Relaxed structures from a DFT study of S on Si's site near the interface of pseudomorphic Si0.75Ge0.25 on Si(001)

They can include metastable forms and reference structures, such as a clean host or a free molecule. Learned potentials proposed many of the starting structures, and made any amorphous part.

A periodic cell (Ge30SSi209, charge +1, net moment 1 μB), relaxed in r2SCAN:
240
Lattice="12.174 0 0 0 12.174 0 0 0 32.9198" pbc="T T T"
Si 7.917 0.594 0.689
Si 11.565 1.849 0.694
Si 3.04 3.027 0.712
Si 6.682 4.282 0.691
Ge 10.345 5.469 0.716
Si 1.831 6.679 0.71
Si 5.472 7.92 0.707
Ge 9.124 9.13 0.714
Ge 0.631 10.304 0.692
Si 4.272 11.559 0.716
Ge 0.016 0.019 2.087
Si 3.662 1.209 2.081
Ge 7.313 2.438 2.083
Si 10.97 3.626 2.107
Si 2.409 4.844 2.062
Si 6.109 6.103 2.056
Si 9.753 7.303 2.119
Si 1.232 8.474 2.107
Si 4.862 9.732 2.088
Si 8.477 10.972 2.087
Ge 4.253 5.487 3.437
Si 7.915 6.701 3.438
Si 1.867 0.599 3.466
Si 5.474 1.788 3.46
Si 9.165 3.018 3.478
Si 0.605 4.266 3.459
Si 11.584 7.886 3.475
Si 3.044 9.125 3.464
Si 6.677 10.342 3.462
Ge 10.312 11.559 3.495
Si 3.616 7.308 4.838
Si 7.304 8.506 4.793
Si 10.977 9.7 4.827
Si 2.469 10.961 4.821
Si 6.094 12.165 4.837
Si 9.725 1.23 4.894
Ge 1.214 2.423 4.864
Ge 4.873 3.616 4.873
Ge 8.537 4.868 4.852
Si 0.007 6.068 4.854
Si 7.894 0.619 6.223
Si 1.827 6.67 6.22
Ge 5.486 7.87 6.2
Ge 9.145 9.066 6.207
Ge 0.624 10.353 6.218
Si 4.266 11.599 6.194
Si 11.542 1.811 6.267
Si 3.035 3.034 6.277
Si 6.713 4.237 6.257
Si 10.387 5.453 6.251
Si 0.003 0.01 7.636
Si 3.659 1.206 7.609
Si 7.313 2.422 7.612
Si 10.967 3.638 7.633
Si 2.433 4.863 7.616
Si 6.089 6.039 7.617
Si 9.735 7.234 7.625
Si 1.212 8.484 7.577
Ge 4.888 9.77 7.593
Ge 8.542 10.954 7.621
Si 1.839 0.607 8.98
Si 5.486 1.824 8.962
Si 9.137 3.009 8.986
Si 0.622 4.252 8.998
Si 4.269 5.428 8.975
Si 7.91 6.633 8.972
Ge 11.572 7.898 9.011
Ge 3.008 9.135 8.986
Si 6.709 10.328 9.007
Si 10.384 11.556 9.021
Si 1.252 2.431 10.344
Si 8.51 4.828 10.339
Ge 6.123 0.007 10.373
Si 9.744 1.197 10.362
Si 4.879 3.619 10.35
Si 0.042 6.053 10.398
Ge 3.661 7.255 10.384
Ge 7.316 8.472 10.39
Si 10.956 9.744 10.411
Si 2.378 10.966 10.369
Ge 11.601 1.782 11.742
Si 3.072 2.999 11.724
Si 6.709 4.199 11.716
Ge 10.328 5.498 11.736
Si 7.964 0.604 11.775
Si 1.839 6.675 11.802
Si 5.47 7.854 11.801
Si 9.136 9.146 11.779
Si 0.609 10.328 11.769
Ge 4.226 11.549 11.751
Si 3.616 1.206 13.139
Si 7.363 2.433 13.116
Si 2.446 4.796 13.087
Si 6.141 6.008 13.09
Si 9.672 7.319 13.136
Si 1.225 8.512 13.135
Ge 10.997 3.659 13.165
Ge 4.874 9.696 13.191
Si 8.533 10.958 13.153
Si 0.014 12.124 13.162
S 4.313 5.35 14.403
Si 1.825 0.577 14.517
Ge 5.499 1.799 14.485
Si 9.126 3.072 14.535
Si 0.68 4.269 14.548
Si 7.877 6.687 14.548
Ge 11.528 7.94 14.514
Si 6.73 10.354 14.545
Si 10.354 11.552 14.518
Si 3 9.127 14.552
Ge 9.723 1.218 15.909
Ge 1.221 2.412 15.919
Si 4.896 3.623 15.891
Si 8.529 4.883 15.905
Ge 0.018 6.086 15.934
Si 7.304 8.529 15.909
Si 10.939 9.773 15.928
Si 2.424 10.956 15.909
Si 6.087 12.146 15.926
Si 3.583 7.502 16.093
Si 7.879 0.605 17.299
Si 11.55 1.834 17.32
Si 3.059 3.092 17.276
Si 6.692 4.314 17.255
Si 10.328 5.476 17.301
Si 5.5 7.958 17.308
Si 9.123 9.137 17.282
Si 0.6 10.363 17.28
Si 4.249 11.567 17.27
Si 1.819 6.723 17.357
Si 3.672 1.24 18.624
Si 7.275 2.455 18.625
Si 9.735 7.318 18.65
Si 12.17 0.006 18.656
Si 10.944 3.662 18.663
Si 2.439 4.885 18.672
Si 6.08 6.113 18.651
Si 1.197 8.558 18.676
Si 4.87 9.772 18.666
Si 8.509 10.96 18.655
Si 1.831 0.636 19.993
Si 5.475 1.845 20.011
Si 9.106 3.059 20.002
Si 0.601 4.273 20.017
Si 4.264 5.496 20.022
Si 7.91 6.712 20.012
Si 11.547 7.934 20.026
Si 3.04 9.151 20.016
Si 6.693 10.371 20.03
Si 10.338 11.573 20.011
Si 6.088 0.024 21.381
Si 9.723 1.23 21.363
Si 1.213 2.447 21.37
Si 4.867 3.666 21.377
Si 8.513 4.883 21.372
Si 12.169 6.103 21.374
Si 3.648 7.324 21.377
Si 7.297 8.535 21.377
Si 10.94 9.757 21.384
Si 2.438 10.984 21.366
Si 7.911 0.624 22.74
Si 11.555 1.838 22.723
Si 3.037 3.058 22.732
Si 6.693 4.272 22.737
Si 10.343 5.488 22.73
Si 1.822 6.71 22.733
Si 5.474 7.925 22.737
Si 9.119 9.143 22.743
Si 0.606 10.368 22.726
Si 4.258 11.584 22.734
Si 12.165 0.014 24.09
Si 3.647 1.233 24.095
Si 7.303 2.448 24.099
Si 10.952 3.662 24.091
Si 2.43 4.883 24.093
Si 6.083 6.098 24.096
Si 9.735 7.313 24.093
Si 1.214 8.54 24.088
Si 4.866 9.754 24.092
Si 8.514 10.969 24.101
Si 1.819 0.622 25.451
Si 5.475 1.835 25.454
Si 9.13 3.052 25.456
Si 0.605 4.271 25.452
Si 4.257 5.486 25.453
Si 7.912 6.702 25.455
Si 11.563 7.923 25.45
Si 3.04 9.143 25.45
Si 6.689 10.358 25.457
Si 10.344 11.575 25.455
Si 6.08 0.008 26.816
Si 9.737 1.226 26.818
Si 1.214 2.446 26.815
Si 4.867 3.66 26.813
Si 8.518 4.874 26.816
Si 12.171 6.096 26.812
Si 3.648 7.314 26.808
Si 7.303 8.528 26.812
Si 10.954 9.747 26.813
Si 2.43 10.968 26.81
Si 7.908 0.613 28.174
Si 11.566 1.834 28.177
Si 3.043 3.05 28.174
Si 6.691 4.262 28.175
Si 10.345 5.481 28.173
Si 1.826 6.703 28.17
Si 5.477 7.914 28.167
Si 9.129 9.136 28.174
Si 0.609 10.353 28.171
Si 4.255 11.572 28.175
Si 0.004 0.004 29.532
Si 3.65 1.224 29.538
Si 7.298 2.435 29.537
Si 10.956 3.657 29.541
Si 2.436 4.877 29.531
Si 6.078 6.087 29.531
Si 9.733 7.305 29.529
Si 1.22 8.528 29.532
Si 4.87 9.739 29.525
Si 8.52 10.962 29.535
Si 1.828 0.609 30.898
Si 5.474 1.827 30.905
Si 9.125 3.04 30.895
Si 0.616 4.264 30.894
Si 4.256 5.48 30.901
Si 7.903 6.696 30.886
Si 11.564 7.908 30.881
Si 3.054 9.125 30.891
Si 6.691 10.349 30.89
Si 10.351 11.573 30.888
Si 8.496 4.865 32.24
Si 0.019 6.095 32.248
Si 7.277 8.514 32.244
Si 10.954 9.734 32.223
Si 2.474 10.958 32.243
Si 9.743 1.217 32.261
Si 1.22 2.436 32.257
Si 4.857 3.652 32.266
Si 3.65 7.303 32.268
Si 6.087 12.169 32.261

A periodic cell (Ge30SSi209, charge +1, net moment 1 μB), relaxed in r2SCAN:
240
Lattice="12.174 0 0 0 12.174 0 0 0 32.9198" pbc="T T T"
Si 7.914 0.6 0.689
Si 11.562 1.855 0.694
Si 3.037 3.033 0.712
Si 6.68 4.287 0.691
Ge 10.343 5.476 0.716
Si 1.829 6.686 0.71
Si 5.469 7.927 0.707
Ge 9.121 9.136 0.715
Ge 0.628 10.31 0.692
Si 4.268 11.566 0.716
Ge 0.012 0.026 2.088
Si 3.658 1.216 2.081
Ge 7.309 2.444 2.083
Si 10.967 3.634 2.106
Si 2.406 4.851 2.062
Si 6.105 6.109 2.056
Si 9.75 7.31 2.119
Si 1.229 8.482 2.108
Si 4.857 9.74 2.088
Si 8.473 10.979 2.088
Ge 4.248 5.498 3.438
Si 7.911 6.711 3.437
Si 1.862 0.611 3.467
Si 5.469 1.798 3.461
Si 9.161 3.029 3.477
Si 0.601 4.276 3.46
Si 11.579 7.896 3.476
Si 3.039 9.137 3.465
Si 6.67 10.354 3.461
Ge 10.306 11.569 3.496
Si 6.088 0.004 4.839
Si 3.611 7.319 4.839
Si 7.295 8.517 4.79
Si 10.972 9.711 4.827
Si 2.464 10.974 4.824
Si 9.72 1.243 4.893
Ge 1.208 2.436 4.867
Ge 4.868 3.627 4.874
Ge 8.531 4.879 4.852
Si 0.002 6.078 4.855
Si 7.888 0.638 6.223
Si 10.38 5.466 6.25
Si 1.821 6.684 6.222
Ge 5.479 7.884 6.201
Ge 9.135 9.081 6.201
Ge 0.617 10.369 6.22
Si 4.26 11.616 6.198
Si 11.534 1.827 6.269
Si 3.03 3.05 6.279
Si 6.706 4.252 6.259
Si 12.172 0.028 7.64
Si 3.654 1.225 7.615
Si 7.305 2.44 7.617
Si 10.956 3.652 7.637
Si 2.427 4.878 7.618
Si 6.08 6.054 7.619
Si 9.722 7.249 7.617
Si 1.205 8.5 7.578
Ge 4.882 9.786 7.593
Ge 8.537 10.972 7.614
Si 1.834 0.629 8.985
Si 5.478 1.849 8.971
Si 9.124 3.03 8.996
Si 0.614 4.267 8.997
Si 4.261 5.446 8.98
Si 7.902 6.649 8.971
Ge 11.555 7.917 9
Ge 3.002 9.152 8.988
Si 6.706 10.352 8.999
Si 10.374 11.575 9.021
Ge 6.119 0.026 10.372
Si 9.733 1.213 10.365
Si 1.247 2.455 10.354
Si 4.868 3.643 10.366
Si 8.489 4.85 10.353
Si 0.022 6.072 10.382
Ge 3.655 7.274 10.39
Ge 7.315 8.497 10.377
Si 10.948 9.76 10.407
Si 2.374 10.986 10.369
Ge 11.593 1.794 11.742
Si 3.058 3.038 11.746
Si 6.684 4.237 11.745
Ge 10.32 5.51 11.736
Si 7.953 0.626 11.781
Si 1.811 6.694 11.781
Si 5.476 7.885 11.789
Si 9.131 9.162 11.778
Si 0.603 10.344 11.764
Ge 4.221 11.579 11.751
Si 3.606 1.232 13.143
Si 7.338 2.453 13.123
Si 2.36 4.832 13.076
Si 6.172 6.084 13.1
Si 9.685 7.336 13.134
Si 1.224 8.525 13.122
Ge 10.966 3.66 13.166
Ge 4.882 9.722 13.179
Si 8.529 10.974 13.151
Si 0.007 12.133 13.16
Si 1.828 0.559 14.514
Ge 5.476 1.844 14.498
Si 9.104 3.076 14.539
Si 0.647 4.251 14.543
S 4.272 5.479 14.543
Ge 11.542 7.944 14.512
Si 3.02 9.095 14.529
Si 6.728 10.376 14.546
Si 10.352 11.557 14.518
Si 7.904 6.71 14.55
Ge 9.719 1.222 15.909
Ge 1.225 2.4 15.918
Si 8.524 4.891 15.909
Ge 0.01 6.074 15.928
Si 7.316 8.544 15.906
Si 10.944 9.773 15.923
Si 2.435 10.926 15.904
Si 6.08 12.172 15.925
Si 4.894 3.641 15.966
Si 3.639 7.359 15.98
Si 7.88 0.603 17.301
Si 11.552 1.826 17.318
Si 3.053 3.068 17.299
Si 6.712 4.302 17.285
Si 10.327 5.47 17.304
Si 1.845 6.685 17.318
Si 5.508 7.92 17.278
Si 9.132 9.137 17.283
Si 0.605 10.355 17.274
Si 4.251 11.559 17.266
Si 3.667 1.219 18.636
Si 7.291 2.444 18.641
Si 9.739 7.312 18.648
Si 1.225 8.537 18.644
Si 4.864 9.744 18.64
Si 10.948 3.654 18.664
Si 2.44 4.87 18.678
Si 6.092 6.104 18.66
Si 8.513 10.955 18.652
Si 0 12.171 18.654
Si 1.83 0.619 20.001
Si 5.478 1.831 20.012
Si 9.119 3.045 20.013
Si 0.602 4.264 20.021
Si 4.269 5.485 20.023
Si 7.92 6.706 20.018
Si 11.57 7.915 20.005
Si 3.046 9.136 20.009
Si 6.691 10.345 20.011
Si 10.344 11.563 20.009
Si 6.088 0.002 21.369
Si 9.734 1.216 21.369
Si 1.217 2.436 21.373
Si 4.871 3.654 21.378
Si 8.519 4.873 21.374
Si 0 6.094 21.375
Si 3.652 7.313 21.376
Si 7.302 8.526 21.378
Si 10.956 9.74 21.369
Si 2.439 10.966 21.366
Si 7.912 0.607 22.732
Si 11.561 1.827 22.729
Si 3.041 3.048 22.733
Si 6.697 4.262 22.736
Si 10.347 5.481 22.732
Si 1.826 6.701 22.734
Si 5.478 7.916 22.736
Si 9.132 9.132 22.733
Si 0.609 10.354 22.725
Si 4.262 11.571 22.73
Si 12.172 0.003 24.09
Si 3.651 1.221 24.091
Si 7.305 2.433 24.093
Si 10.956 3.654 24.091
Si 2.433 4.874 24.093
Si 6.086 6.088 24.095
Si 9.738 7.305 24.093
Si 1.216 8.529 24.091
Si 4.869 9.744 24.092
Si 8.522 10.958 24.095
Si 1.824 0.613 25.45
Si 5.477 1.827 25.451
Si 9.131 3.043 25.452
Si 0.607 4.264 25.453
Si 4.259 5.48 25.453
Si 7.913 6.695 25.453
Si 11.564 7.917 25.452
Si 3.042 9.136 25.451
Si 6.695 10.349 25.453
Si 10.348 11.568 25.454
Si 6.084 0.001 26.813
Si 9.74 1.22 26.817
Si 1.217 2.439 26.813
Si 4.869 3.652 26.811
Si 8.519 4.867 26.813
Si 12.172 6.09 26.813
Si 3.65 7.308 26.808
Si 7.305 8.522 26.812
Si 10.956 9.741 26.814
Si 2.434 10.962 26.811
Si 7.909 0.61 28.173
Si 11.567 1.831 28.176
Si 3.045 3.046 28.172
Si 6.692 4.259 28.174
Si 10.345 5.476 28.172
Si 1.826 6.7 28.171
Si 5.478 7.912 28.167
Si 9.129 9.134 28.173
Si 0.61 10.351 28.171
Si 4.258 11.568 28.174
Si 0.004 0.003 29.531
Si 3.651 1.222 29.536
Si 7.298 2.433 29.536
Si 10.956 3.655 29.54
Si 2.436 4.875 29.53
Si 6.078 6.085 29.53
Si 9.733 7.302 29.529
Si 1.22 8.526 29.532
Si 4.871 9.737 29.525
Si 8.52 10.961 29.535
Si 1.827 0.611 30.896
Si 5.473 1.828 30.904
Si 9.124 3.041 30.895
Si 0.615 4.266 30.894
Si 4.255 5.481 30.9
Si 7.902 6.697 30.886
Si 11.563 7.909 30.881
Si 3.053 9.127 30.891
Si 6.69 10.351 30.89
Si 10.351 11.574 30.888
Si 8.495 4.868 32.24
Si 0.018 6.098 32.248
Si 7.275 8.517 32.244
Si 10.952 9.736 32.223
Si 2.472 10.961 32.243
Si 9.742 1.219 32.261
Si 1.219 2.439 32.257
Si 4.856 3.655 32.266
Si 3.649 7.305 32.268
Si 6.085 12.172 32.261

A periodic cell (Ge30SSi209, charge +2), relaxed in r2SCAN:
240
Lattice="12.174 0 0 0 12.174 0 0 0 32.9198" pbc="T T T"
Si 7.915 0.6 0.689
Si 11.563 1.855 0.693
Si 3.037 3.033 0.711
Si 6.68 4.288 0.69
Ge 10.343 5.477 0.716
Si 1.829 6.686 0.709
Si 5.469 7.927 0.707
Ge 9.121 9.137 0.714
Ge 0.628 10.31 0.691
Si 4.269 11.567 0.716
Ge 0.012 0.027 2.086
Si 3.658 1.217 2.081
Ge 7.309 2.445 2.082
Si 10.967 3.634 2.106
Si 2.406 4.852 2.061
Si 6.106 6.11 2.055
Si 9.751 7.312 2.119
Si 1.23 8.482 2.107
Si 4.858 9.74 2.088
Si 8.473 10.98 2.087
Ge 4.248 5.498 3.434
Si 7.912 6.712 3.436
Si 1.861 0.612 3.467
Si 5.47 1.799 3.458
Si 9.161 3.028 3.477
Si 0.601 4.277 3.458
Si 11.581 7.899 3.476
Si 3.04 9.138 3.463
Si 6.672 10.354 3.461
Ge 10.307 11.57 3.495
Si 6.088 0.005 4.837
Ge 8.532 4.879 4.849
Si 3.611 7.32 4.835
Si 7.299 8.518 4.79
Si 10.975 9.715 4.829
Si 2.466 10.976 4.822
Si 9.719 1.242 4.894
Ge 1.206 2.437 4.867
Ge 4.868 3.628 4.87
Si 0.003 6.08 4.853
Si 7.886 0.636 6.224
Si 10.381 5.466 6.248
Si 1.821 6.686 6.218
Ge 5.48 7.885 6.196
Ge 9.139 9.08 6.203
Ge 0.62 10.375 6.222
Si 4.261 11.617 6.196
Si 11.532 1.829 6.271
Si 3.03 3.05 6.275
Si 6.707 4.252 6.254
Si -0.001 0.035 7.645
Si 3.654 1.227 7.612
Si 7.304 2.441 7.614
Si 10.952 3.655 7.639
Si 2.426 4.879 7.612
Si 6.082 6.054 7.613
Si 9.728 7.248 7.619
Si 1.207 8.502 7.575
Ge 4.884 9.786 7.589
Ge 8.538 10.969 7.615
Si 1.839 0.637 8.991
Si 5.479 1.847 8.968
Si 9.119 3.031 8.999
Si 0.615 4.269 8.993
Si 4.261 5.447 8.971
Si 7.902 6.649 8.967
Ge 11.562 7.918 9.003
Ge 3.003 9.158 8.982
Si 6.704 10.35 9
Si 10.375 11.576 9.019
Ge 6.121 0.027 10.369
Si 9.733 1.213 10.363
Si 1.247 2.466 10.361
Si 4.868 3.646 10.357
Si 8.487 4.857 10.354
Si 0.026 6.067 10.383
Ge 3.655 7.274 10.377
Ge 7.32 8.492 10.377
Si 10.948 9.762 10.405
Si 2.373 10.988 10.368
Ge 11.594 1.791 11.74
Si 6.677 4.231 11.747
Ge 10.322 5.511 11.733
Ge 4.221 11.582 11.743
Si 7.955 0.625 11.778
Si 3.074 3.04 11.754
Si 1.821 6.705 11.784
Si 5.463 7.896 11.784
Si 9.132 9.166 11.776
Si 0.6 10.348 11.759
Si 3.608 1.227 13.146
Si 7.353 2.454 13.124
Si 2.388 4.847 13.106
Si 6.149 6.089 13.11
Si 9.679 7.335 13.125
Si 1.207 8.529 13.121
Ge 10.976 3.662 13.156
Ge 4.882 9.733 13.178
Si 8.53 10.977 13.15
Si 0.007 12.132 13.16
Si 1.83 0.551 14.513
Ge 5.485 1.837 14.49
Si 9.12 3.077 14.54
S 4.263 5.479 14.533
Ge 11.528 7.944 14.514
Si 3.012 9.102 14.514
Si 6.728 10.383 14.544
Si 10.352 11.558 14.517
Si 0.649 4.25 14.56
Si 7.901 6.712 14.56
Ge 9.722 1.22 15.911
Ge 1.223 2.386 15.921
Si 8.528 4.887 15.907
Ge 0 6.077 15.929
Si 7.316 8.554 15.905
Si 10.94 9.775 15.925
Si 2.433 10.924 15.913
Si 6.082 12.171 15.933
Si 4.891 3.63 15.96
Si 3.637 7.349 15.952
Si 7.883 0.602 17.303
Si 11.55 1.824 17.323
Si 3.044 3.066 17.302
Si 6.713 4.308 17.283
Si 10.324 5.468 17.31
Si 1.843 6.672 17.314
Si 5.512 7.909 17.27
Si 9.133 9.137 17.287
Si 0.601 10.354 17.276
Si 4.251 11.557 17.268
Si 3.672 1.215 18.639
Si 7.284 2.438 18.64
Si 9.739 7.312 18.65
Si 1.232 8.538 18.641
Si 4.855 9.738 18.636
Si 10.946 3.652 18.666
Si 2.442 4.867 18.686
Si 6.088 6.101 18.666
Si 8.513 10.954 18.655
Si 12.172 12.169 18.658
Si 1.828 0.622 20.001
Si 5.477 1.829 20.017
Si 9.114 3.047 20.011
Si 0.599 4.263 20.024
Si 4.269 5.484 20.03
Si 7.92 6.705 20.02
Si 11.574 7.909 20.001
Si 3.045 9.135 20.014
Si 6.69 10.336 20.006
Si 10.343 11.562 20.013
Si 9.729 1.215 21.368
Si 1.216 2.436 21.375
Si 4.87 3.651 21.383
Si 8.517 4.872 21.376
Si 0.001 6.093 21.377
Si 3.652 7.312 21.381
Si 7.301 8.524 21.38
Si 10.961 9.737 21.366
Si 2.441 10.969 21.367
Si 6.084 12.168 21.367
Si 7.91 0.602 22.731
Si 11.558 1.828 22.728
Si 3.039 3.047 22.736
Si 6.696 4.261 22.74
Si 10.346 5.48 22.733
Si 1.825 6.701 22.737
Si 5.478 7.915 22.74
Si 9.135 9.129 22.732
Si 0.61 10.355 22.726
Si 4.261 11.569 22.733
Si 12.17 0.003 24.09
Si 3.65 1.22 24.094
Si 7.303 2.43 24.093
Si 10.955 3.653 24.092
Si 2.433 4.873 24.096
Si 6.085 6.087 24.098
Si 9.738 7.304 24.094
Si 1.217 8.53 24.092
Si 4.869 9.743 24.095
Si 8.524 10.955 24.094
Si 1.822 0.613 25.451
Si 5.477 1.826 25.453
Si 9.129 3.041 25.452
Si 0.606 4.264 25.454
Si 4.259 5.479 25.455
Si 7.913 6.695 25.455
Si 11.564 7.917 25.452
Si 3.042 9.136 25.453
Si 6.696 10.348 25.453
Si 10.348 11.567 25.455
Si 6.085 0 26.813
Si 9.739 1.219 26.817
Si 1.216 2.439 26.814
Si 4.868 3.652 26.813
Si 8.518 4.866 26.813
Si 12.172 6.09 26.814
Si 3.65 7.308 26.811
Si 7.305 8.521 26.813
Si 10.956 9.741 26.815
Si 2.433 10.962 26.812
Si 7.909 0.61 28.173
Si 11.566 1.831 28.176
Si 3.044 3.046 28.173
Si 6.692 4.258 28.175
Si 10.344 5.476 28.172
Si 1.826 6.7 28.172
Si 5.478 7.912 28.168
Si 9.129 9.133 28.174
Si 0.61 10.351 28.172
Si 4.258 11.568 28.174
Si 0.004 0.003 29.532
Si 3.652 1.222 29.537
Si 7.298 2.433 29.537
Si 10.956 3.655 29.54
Si 2.436 4.874 29.531
Si 6.078 6.085 29.531
Si 9.733 7.302 29.528
Si 1.22 8.526 29.532
Si 4.871 9.737 29.526
Si 8.52 10.961 29.535
Si 1.827 0.61 30.896
Si 5.474 1.828 30.904
Si 9.124 3.042 30.895
Si 0.615 4.266 30.894
Si 4.256 5.481 30.9
Si 7.902 6.698 30.886
Si 11.562 7.909 30.88
Si 3.053 9.127 30.891
Si 6.69 10.351 30.891
Si 10.351 11.574 30.888
Si 8.495 4.868 32.24
Si 0.018 6.098 32.248
Si 7.275 8.517 32.244
Si 10.952 9.737 32.223
Si 2.472 10.961 32.243
Si 9.742 1.22 32.261
Si 1.219 2.438 32.256
Si 4.856 3.655 32.265
Si 3.649 7.306 32.268
Si 6.085 12.172 32.261
